Simulation summary

Al2Se2Te in I41md, Bi substituting for Se, 1 in 16 / AM05 / computed largest spacing between adjacent energy levels near the Fermi level: 1.686 eV / computed highest occupied to lowest unoccupied eigenvalue gap: 0.171 eV
FeSeS in P2_1/c, No. 14, neutral selenium on the sulfur site, periodic cell with 24 atoms / GW (G0W0@r2SCAN) / computed largest spacing between adjacent energy levels near the Fermi level: 1.425 eV / computed highest occupied to lowest unoccupied eigenvalue gap: 1.425 eV
KRhO2 in R-3m, Pt substituting for Rh, 1 in 7 / DD-RSH-CAM (remark: doubtful) / computed largest spacing between adjacent energy levels near the Fermi level: 2.247 eV
In3Ga3S2Se4 in P3m1, Cl substituting for Se (site 1 of 4), 1 in 12 / DD-RSH-CAM (remark: doubtful) / computed largest spacing between adjacent energy levels near the Fermi level: 1.095 eV / total magnetization of the cell: 0.500 Bohr magnetons / largest single-site spin moment (m_max): 0.017 Bohr magnetons
MgHfO3 (magnesium hafnate) in R-3, No. 148, neutral native hafnium interstitial, periodic cell with 40 atoms / M11 / computed largest spacing between adjacent energy levels near the Fermi level: 5.443 eV / computed highest occupied to lowest unoccupied eigenvalue gap: 0.000 eV / total magnetization of the cell: 2 Bohr magnetons / largest single-site spin moment (m_max): 0.919 Bohr magnetons
Sn4TiS10 in P-3m1, No. 164, substitutional lead on the tin site (site 2 of 2), 1/16 substitution / HSE06+D3(BJ) (remark: doubtful: the cells may differ in a second way, such as a distortion that only some of them made, so their differences needn't come from the stated change) / computed largest spacing between adjacent energy levels near the Fermi level: 1.037 eV / computed highest occupied to lowest unoccupied eigenvalue gap: 1.037 eV
SnGe5S3Te3 in P1 / evGW@r2SCAN (remark: doubtful: the step to a band edge, which was taken from another method's bands, may not hold here) / computed largest spacing between adjacent energy levels near the Fermi level: 0.281 eV / computed highest occupied to lowest unoccupied eigenvalue gap: 0.281 eV
SrAlNbO5 in C2/c / HISS / computed largest spacing between adjacent energy levels near the Fermi level: 5.487 eV / computed highest occupied to lowest unoccupied eigenvalue gap: 5.487 eV